First-principles data

With r2SCAN, we obtain for a monoclinic ZnRuO4(001) slab [P2/c, No. 13] (film thickness 5.0 Å) a work function of 5.8 eV. With r2SCAN, we obtain for Ga8TeSe3S4 [Cm] a computed maximum bandgap in the neighbourhood of the Fermi energy of 1.623 eV and a computed energy gap between occupied and unoccupied states of 1.623 eV. Calculations on CsPSSe2 [Immm] with HSE06 yield a mean atomic volume of 36 Å3/atom. Calculations on a hexagonal Sc2TeSe(11-20) slab [P-6m2, No. 187] (film thickness 9.7 Å) with r2SCAN yield a work function of 3.3 eV.